CaRh2GeP (space group I4mm) by optB88-vdW → E_form -0.9 eV atom⁻¹
AsF4 (space group P1) by GW (G0W0@r2SCAN) → calculated minimum direct band gap 9.008 eV
Cd2Mg2S3Se (space group Amm2, orthorhombic) by PET-MAD-S 1.6 (machine-learned potential) → K0 56 GPa
zinc-blende AlP, ε_[110] = +2%, uniaxial by DFT (PBEsol) → minimum optical phonon frequency ω_min at the Γ point (imaginary modes negative) 428.0 1/cm, average lattice thermal conductivity at room temperature 84.66 W m⁻¹ K⁻¹, average lattice thermal conductivity of the isotopically pure crystal at room temperature 84.66 W m⁻¹ K⁻¹ [observed: unstrained AlP (F-43m): thermal conductivity = 0.9 W/(cm K) (300 K)]
NaAg3SiSe4 (space group P-43m, cubic), constrained to the NaAg3TiSe4 lattice by DFT (r2SCAN) → minimum optical phonon frequency ω_min at the Γ point (imaginary modes negative) -40.58 1/cm, linear birefringence (e-ray index minus o-ray index) 0.000
BaV2PdO8 (space group P-3) by r2SCAN+D3(BJ)-ATM → minimum optical phonon frequency ω_min at the Γ point (imaginary modes negative) 83.71 1/cm, relative permittivity εr (electronic contribution, averaged over directions) 5.288, n_avg (long-wavelength limit, mean over directions) 2.300, linear birefringence (e-ray index minus o-ray index) -0.260
Cr4PtGaS8 (space group F-43m, cubic) by DFT (LDA) → average DOS within approximately ±0.4 eV of the Fermi level 0.505 states/eV per atom, spin polarization near the Fermi level 48.04 %, largest atomic spin magnetic moment 2.738 μB
BaMg4Ga2Si (space group P4/mmm, tetragonal) by DFT (PBEsol) → average DOS within approximately ±0.2 eV of the Fermi level 0.337 states/eV per atom